First-principles data

r2SCAN meta-GGA predicts that the (100) intermetallic Mn4Co5Ga surface (P4/mmm) has a surface formation energy of 2.19 J m-2.
r2SCAN meta-GGA gives the (210) spinel ZnY2Se4 surface a surface formation energy of 0.63 J m-2.
r2SCAN meta-GGA gives the (103) intermetallic Y2In surface (Pnma) a surface formation energy of 1.08 J m-2.
r2SCAN meta-GGA gives the (10-12) surface of BaPtTeO6 (P312) (remark: may be polar) a surface formation energy of 1.05 J m-2.
r2SCAN meta-GGA gives the (010) ordered Cd0.2Zn0.8S surface (Cmc2_1) a surface formation energy of 0.48 J m-2.
r2SCAN meta-GGA predicts that a (100) slab of AcCoC2 (actinium cobalt carbide) (Amm2) (NM calculation) has a surface formation energy of 1.42 J m-2.
RPBE gives the (211) intermetallic CuIn surface (Pnma) a surface formation energy of 0.48 J m-2.
r2SCAN meta-GGA predicts that the (001) intermetallic Fe8Zn surface (I4/mmm) has a surface formation energy of 2.24 J m-2.
r2SCAN meta-GGA gives the (103) intermetallic Tb2CuAl surface (P4/mmm) (remark: perhaps lowered by a distortion) a surface formation energy of 1.31 J m-2.
r2SCAN meta-GGA gives a (010) slab of Hf3PdN (hafnium palladium nitride) (Cmcm) a surface formation energy of 2.26 J m-2.
r2SCAN meta-GGA gives the (010) Ca7Zr8SbB16O48 surface (P-1) a surface formation energy of 0.90 J m-2.
r2SCAN meta-GGA gives the (10-12) intermetallic Zr2Fe3Al surface (P6_3/mmc) a surface formation energy of 2.26 J m-2.
r2SCAN meta-GGA predicts that the (100) surface of MgZrGa2 (P4/mmm) has a surface formation energy of 1.24 J m-2.
r2SCAN meta-GGA gives the (210) full-Heusler GaCrCo2 surface a surface formation energy of 2.43 J m-2.
r2SCAN meta-GGA predicts that a (11-21) slab of NiCuSb2 (nickel copper antimonide) (P-3m1) (NM calculation) has a surface formation energy of 0.86 J m-2.
r2SCAN meta-GGA predicts that the (130) Ti3P-type Nb3Si surface has a surface formation energy of 2.45 J m-2.
DFT-LDA predicts that a (11-21) slab of Er3CuAl3Si2 (erbium copper aluminum silicide) (P-62m) has a surface formation energy of 1.51 J m-2.
r2SCAN meta-GGA predicts that the (010) Th5AsS4 surface (Immm) has a surface formation energy of 0.85 J m-2.
r2SCAN meta-GGA predicts that the (30-31) intermetallic CaPd5 surface (P6/mmm) has a surface formation energy of 1.41 J m-2.
r2SCAN+rVV10 predicts that a (310) slab of Tl2Hg5Te8 (thallium mercury telluride) (I-4m2) (remark: perhaps lowered by a distortion) has a surface formation energy of 0.31 J m-2.
r2SCAN+U+rVV10 predicts that the (011) surface of Ni4ScSb3O12 (P1) (remark: may be polar) has a surface formation energy of 1.21 J m-2.
r2SCAN meta-GGA predicts that a (121) slab of Zr6O (zirconium oxide) (P222_1) has a surface formation energy of 1.91 J m-2.
r2SCAN meta-GGA predicts that the (114) intermetallic MgCu3Au4 surface (I4/mmm) has a surface formation energy of 1.05 J m-2.
RPBE predicts that a (301) slab of Ru4ZnP2 (ruthenium zinc phosphide) (Pnma) has a surface formation energy of 1.50 J m-2.
DFT (PBEsol) predicts that the (21-31) surface of BaPd3Cu2 (P6/mmm) has a surface formation energy of 1.37 J m-2.
r2SCAN meta-GGA predicts that the (110) ordered Rb0.25Na0.75Li3GeO4 surface (I4/m) (remark: may be polar) has a surface formation energy of 1.20 J m-2.
r2SCAN+rVV10 gives the (11-20) intermetallic LiAl5 surface (P6/mmm) (remark: perhaps lowered by a distortion) a surface formation energy of 0.79 J m-2.
Measurements on ZnTe (F-43m) find a surface energy of 0.56 J/m² ((110) face, fracture energy, fracture experiments). r2SCAN meta-GGA predicts that a (331) slab of zinc telluride (ZnTe) (remark: may be polar) has a surface formation energy of 0.48 J m-2.
r2SCAN meta-GGA gives a (01-1) slab of Bi17In6GaO36 (bismuth indium gallium oxide) (P1) (remark: perhaps lowered by a distortion) a surface formation energy of 0.48 J m-2.
r2SCAN meta-GGA gives the (30-31) intermetallic KPt5 surface (P6/mmm) a surface formation energy of 1.29 J m-2.
r2SCAN+U predicts that a (011) slab of PbNi7Ta16O48 (lead nickel tantalum oxide) (P-1) has a surface formation energy of 1.57 J m-2.
r2SCAN meta-GGA gives a (42-1) slab of Lu2MoO6 (lutetium molybdenum oxide) (C2/c) a surface formation energy of 0.88 J m-2.